DFT results

Task: estimate the PBE result for Cd3HgS2Se2 (Cm).
Answer: atomic volume 28.2 Å^3/atom